Task: estimate the DFT-PBEsol result for TiAl₃Co₂Cu₄ (Amm2, orthorhombic).
Answer: formation enthalpy -0.4 eV/atom